Crystal; Space group; Functional; Energy difference ΔE with respect to the P3m1 arrangement having 12% dissimilar-atom pairs [meV/atom]
WMoN2; P63/mmc; PET-OMAD-S (machine-learned potential); 44.33